Simulation summary

HfCd (P4/nmm), (110) surface, 4.3 Å film; r2SCAN+D3(BJ); work function 3.78 eV
titanium monosilicide, thin film exposing the (100) face, ≈11-Å-thick layer; GGA-PBE; work function 3.86 eV
delta-WN (P-6m2), (11-20) surface, 10.0 Å film; vdW-DF-C09; work function 4.34 eV [experiment: WN (phase not stated): work function = 5 eV]
NbSiC2 (R3m), (11-20) surface, 9.6 Å film; optB88-vdW; work function 4.30 eV
TaReSi4 (C2/m), (100)-oriented surface, 7.9 Å slab; WC; work function 4.86 eV
TaWMoS6, neutral vacancy on the S sublattice (V_S) (next to 1 Ta and 2 W) in a sheet, 27-site supercell; optB88-vdW (remark: doubtful); work function 5.84 eV
GdPt3, thin film exposing the (111) face, t ≈ 9 Å, outermost Gd atoms replaced with La; GGA-PBEsol; work function 3.56 eV
IrNiGeSi (Pmc21), (010)-oriented surface, 5.9 Å slab; r²SCAN (remark: doubtful); work function 4.87 eV
Ti2NBr (P-6m2), (11-20)-oriented surface, 6.2 Å slab; GGA-PBE; work function 3.47 eV
IrNi2Cu (Pmmm), (110)-oriented surface, 8.4 Å slab; GGA-PBEsol; work function 5.32 eV
AgCuAl2 (R3m), (11-20)-oriented surface, 7.2 Å slab; r²SCAN; work function 4.32 eV
AuGe2 (Fm-3m), (311)-oriented surface, 7.5 Å slab; DFT-LDA; work function 4.72 eV
RuCoGa2 (P4/mmm), (110)-oriented surface, 8.2 Å slab; DFT-LDA; work function 5.10 eV
ScTaS6 (Pm), isolated sheet, 1-layer slab; rev-vdW-DF2 (remark: doubtful); work function 4.60 eV
MgHg2 (I4/mmm), (110)-oriented surface, 11.1 Å slab; GGA-PBE; work function 4.00 eV
AuZn (P63/mmc), (10-10)-oriented surface, 3.4 Å slab; GGA-PBEsol; work function 4.31 eV
TiNb2MoN4 (P-6m2), (11-20)-oriented surface, 5.8 Å slab; GGA-PBEsol; work function 3.44 eV
Hf4ZrC5 (C2/m), (110)-oriented surface, 12.3 Å slab; GGA-PBE; work function 3.69 eV
TiCo2Hg (Fm-3m), (110)-oriented surface, 4.3 Å slab; r²SCAN; work function 4.38 eV
TaTiSi2 (Cmmm), (010)-oriented surface, 11.1 Å slab; r2SCAN+SOC; work function 3.88 eV
carborundum (P3m1), (11-20)-oriented surface, 9.3 Å slab; GGA-PBEsol; work function 4.82 eV [experiment: SiC (4H, P63mc): work function = 4.5 eV]
HfTiSi2 (Pmc21), (010)-oriented surface, 10.3 Å slab; GGA-PBE; work function 3.93 eV
Th3Si2 (P4/mbm), (101)-oriented surface, 5.4 Å slab; r2SCAN+SOC; work function 3.14 eV
B2 ScRh, (110)-oriented surface, 11.3 Å slab; SCAN; work function 4.06 eV
GaAl5As6 (C2/m), (100)-oriented surface, 6.7 Å slab; r²SCAN; work function 4.59 eV
B6N3As2P (P31m), (10-10)-oriented surface, 4.5 Å slab; GGA-PBE; work function 5.27 eV
HfSnS2Se2 (C2/m), isolated sheet, N = 2 layers; DFT-LDA; work function 6.14 eV
Co2AgCu (Cm), (010)-oriented surface, 7.7 Å slab; PW91; work function 4.29 eV
PtNiSi (F-43m), (110)-oriented surface, 5.8 Å slab; GGA-PBEsol; work function 4.93 eV
rock-salt titanium(III) nitride, (001)-oriented surface, 4.2 Å slab; r²SCAN; work function 2.52 eV [experiment: TiN (Fm-3m): work function = 4.7 eV]
Cu3Se2 (P-421m), (100)-oriented surface, 12.5 Å slab; GGA-PBEsol; work function 5.48 eV
CoNi2Si6 (I4/mmm), (100)-oriented surface, 7.6 Å slab; GGA-PBEsol; work function 4.81 eV